Computed values

R-3m MgB9N(0001)/I4_1/amd SrCu2O2(100) / r2SCAN+rVV10 with HSE06 band edges / valence offset (film less substrate): -0.0463 eV / conduction offset (film less substrate): -0.786 eV
P-3m1 ZrS2(0001) on F-43m AlP(110) / r2SCAN+rVV10 with HSE06 band edges / valence offset (film less substrate): -0.462 eV / conduction offset (film less substrate): -1.06 eV
P-3m1 SrMg2Sb2(10-11)/P-3m1 CaMg2Bi2(10-11) / r2SCAN+rVV10 with HSE06 band edges / valence offset (film less substrate): -0.884 eV / conduction offset (film less substrate): -0.159 eV
C2/c ZrMo2O8(001) on F-43m AlP(110) / r2SCAN+rVV10 with HSE06 band edges / valence offset (film less substrate): -2.52 eV / conduction offset (film less substrate): -0.451 eV
I4_1/a barium molybdate (001)/Fm-3m sodium chloride (100) / r2SCAN+rVV10 with HSE06 band edges / valence offset (film less substrate): -0.207 eV / conduction offset (film less substrate): -1.37 eV
Pmn2_1 Te2SO7(010)/Fd-3m germanium(100) / r2SCAN+rVV10 with HSE06 band edges / valence offset (film less substrate): -4.60 eV / conduction offset (film less substrate): -0.441 eV
Imma zinc orthostannate (101) [spinel (111)]/I4_1/amd terbium vanadate (110) / r2SCAN+rVV10 with HSE06 band edges (remark: 4f levels left out) / valence offset (film less substrate): 2.19 eV / conduction offset (film less substrate): 0.550 eV
P6_3/mmc boron nitride (0001)/P4/nmm thorium oxytelluride (001) / r2SCAN+rVV10 with HSE06 band edges / valence offset (film less substrate): -1.03 eV / conduction offset (film less substrate): 3.95 eV
Pnma ThS2(001) on R-3c Al2O3(0001) / r2SCAN+rVV10 with HSE06 band edges / valence offset (film less substrate): 3.80 eV / conduction offset (film less substrate): -2.75 eV
Fm-3m zirconia(110)/I4_1/a strontium tungstate (101) / r2SCAN+rVV10 with HSE06 band edges / valence offset (film less substrate): 1.21 eV / conduction offset (film less substrate): 0.255 eV
Fm-3m potassium bromide (110)/Pna2_1 bismuth indate (100) / r2SCAN+rVV10 with HSE06 band edges / valence offset (film less substrate): -0.781 eV / conduction offset (film less substrate): 0.896 eV
Cmce Ba5Sb4(201)/F-43m HoAuSn(110), coincidence cell 2 / r2SCAN+rVV10 with HSE06 band edges (remark: 4f levels left out) / valence offset (film less substrate): -0.932 eV / conduction offset (film less substrate): -0.258 eV
P6_3/mmc molybdenum disulfide (0001)/P4_2/mnm tin dioxide (101) / r2SCAN+rVV10 with HSE06 band edges / valence offset (film less substrate): 2.31 eV / conduction offset (film less substrate): 0.905 eV
P6_3/mmc molybdenum diselenide (0001)/F-43m gallium arsenide (110) / r2SCAN+rVV10 with HSE06 band edges / valence offset (film less substrate): -0.0728 eV / conduction offset (film less substrate): 0.0227 eV
Pa-3 platinum diphosphide (110)/Pmc2_1 AlInN2(100) [wurtzite (11-20)] / r2SCAN+rVV10 with HSE06 band edges / valence offset (film less substrate): 0.793 eV / conduction offset (film less substrate): 0.0351 eV
Fm-3m sodium chloride (100)/Pnma calcium titanate (010) / r2SCAN+rVV10 with HSE06 band edges / valence offset (film less substrate): -0.153 eV / conduction offset (film less substrate): 2.61 eV